- N2 on W(110): detailed balance with unit sticking on RPBE//rev-vdW-DF2 (remark: the same calculation in rev-vdW-DF2 missed its lab check on binding energies) common logarithm of the desorption rate coefficient k_des in s⁻¹ at 200 °C 6.9, common logarithm of the desorption rate coefficient k_des in s⁻¹ at 300 °C 8.5, common logarithm of the desorption rate coefficient k_des in s⁻¹ at 400 °C 9.7
- adsorbed Al(CH3)F2 on the Al-terminated γ-TiAl(110) surface: detailed balance with unit sticking on RPBE//rev-vdW-DF2 (remark: the same calculation in rev-vdW-DF2 missed its lab check on binding energies) common logarithm of the desorption rate coefficient k_des in s⁻¹ at 200 °C 4.3, common logarithm of the desorption rate coefficient k_des in s⁻¹ at 300 °C 6.5, common logarithm of the desorption rate coefficient k_des in s⁻¹ at 400 °C 8.1
- SiF2I2 adsorbed on Ru/Si-terminated CsCl-type RuSi(110): detailed balance with unit sticking on optB88-vdW//rev-vdW-DF2 (remark: the same calculation in rev-vdW-DF2 missed its lab check on binding energies; an adsorbed state has a lower form, perhaps behind a barrier) common logarithm of the desorption rate coefficient k_des in s⁻¹ at 200 °C 8.4, common logarithm of the desorption rate coefficient k_des in s⁻¹ at 300 °C 9.9, common logarithm of the desorption rate coefficient k_des in s⁻¹ at 400 °C 10.8
- PhEt adsorbed on Mo(111), PhEt: ethylbenzene: detailed balance with unit sticking on rev-vdW-DF2 (remark: this method missed its lab check on binding energies) common logarithm of the desorption rate coefficient k_des in s⁻¹ at 200 °C -4.0, common logarithm of the desorption rate coefficient k_des in s⁻¹ at 300 °C -0.1, common logarithm of the desorption rate coefficient k_des in s⁻¹ at 400 °C 2.6
- CH3NH2 on Ru(10-11): detailed balance with unit sticking on rev-vdW-DF2 (remark: this method missed its lab check on binding energies) common logarithm of the desorption rate coefficient k_des in s⁻¹ at 200 °C 2.2, common logarithm of the desorption rate coefficient k_des in s⁻¹ at 300 °C 4.6, common logarithm of the desorption rate coefficient k_des in s⁻¹ at 400 °C 6.2
- CH3CH(CH3)NCHCH3 adsorbed on Al/Ni-terminated NiAl(110): detailed balance with unit sticking on r2SCAN+rVV10//rev-vdW-DF2 (remark: the same calculation in rev-vdW-DF2 missed its lab check on binding energies) common logarithm of the desorption rate coefficient k_des in s⁻¹ at 200 °C 6.4, common logarithm of the desorption rate coefficient k_des in s⁻¹ at 300 °C 8.3, common logarithm of the desorption rate coefficient k_des in s⁻¹ at 400 °C 9.5
- vtms adsorbed on Cu(111), vtms: vinyltrimethylsilane, SiC5H12: detailed balance with unit sticking on rev-vdW-DF2 (remark: this method missed its lab check on binding energies) common logarithm of the desorption rate coefficient k_des in s⁻¹ at 200 °C 11.5, common logarithm of the desorption rate coefficient k_des in s⁻¹ at 300 °C 12.5, common logarithm of the desorption rate coefficient k_des in s⁻¹ at 400 °C 13.1
- (CH3)3CNH2 adsorbed on Si-terminated Mo3Si(110): detailed balance with unit sticking on r2SCAN+rVV10//rev-vdW-DF2 (remark: the same calculation in rev-vdW-DF2 missed its lab check on binding energies) common logarithm of the desorption rate coefficient k_des in s⁻¹ at 200 °C 4.6, common logarithm of the desorption rate coefficient k_des in s⁻¹ at 300 °C 6.8, common logarithm of the desorption rate coefficient k_des in s⁻¹ at 400 °C 8.4
- Al(CH3)Cl2 on the Al/Sc-terminated (111) surface of Al3Sc: detailed balance with unit sticking on rev-vdW-DF2 (remark: this method missed its lab check on binding energies) common logarithm of the desorption rate coefficient k_des in s⁻¹ at 200 °C -0.7, common logarithm of the desorption rate coefficient k_des in s⁻¹ at 300 °C 2.3, common logarithm of the desorption rate coefficient k_des in s⁻¹ at 400 °C 4.3
- CH3NH2* on the N-terminated ε-TaN(10-11) surface: detailed balance with unit sticking on r2SCAN+rVV10//rev-vdW-DF2 (remark: the same calculation in rev-vdW-DF2 missed its lab check on binding energies) common logarithm of the desorption rate coefficient k_des in s⁻¹ at 200 °C -4.2, common logarithm of the desorption rate coefficient k_des in s⁻¹ at 300 °C -0.7, common logarithm of the desorption rate coefficient k_des in s⁻¹ at 400 °C 1.8
- HBr adsorbate on the Si termination of hexagonal MoSi2(10-11): detailed balance with unit sticking on optB88-vdW//rev-vdW-DF2 (remark: the same calculation in rev-vdW-DF2 missed its lab check on binding energies) common logarithm of the desorption rate coefficient k_des in s⁻¹ at 200 °C 11.2, common logarithm of the desorption rate coefficient k_des in s⁻¹ at 300 °C 11.6, common logarithm of the desorption rate coefficient k_des in s⁻¹ at 400 °C 11.9
- adsorbed AlI3 on Al-terminated θ-CuAl2(001): detailed balance with unit sticking on r2SCAN+rVV10//rev-vdW-DF2 (remark: the same calculation in rev-vdW-DF2 missed its lab check on binding energies; some starts fell apart, so it may be short-lived) common logarithm of the desorption rate coefficient k_des in s⁻¹ at 200 °C -4.9, common logarithm of the desorption rate coefficient k_des in s⁻¹ at 300 °C -1.1, common logarithm of the desorption rate coefficient k_des in s⁻¹ at 400 °C 1.5